Calculated properties

Q: What does HSE06 give for an O vacancy near the interface of amorphous ZrO2 on amorphous Al2O3 (5.6 Å into the amorphous ZrO2 from interface 2, at a site bonded to 3 Zr) (remark: one site in one model; shallow levels aren't counted; a nearby site is lower; a lower state of another sort isn't counted; the defect moves or rebonds away from this site; includes a wider rearrangement of the stack; a lower structure may be missing)?
A: The stable charge with the Fermi level at the VBM of amorphous ZrO2 is 2 e and the stable charge with the Fermi level at the CBM of amorphous ZrO2 is 0.00 e.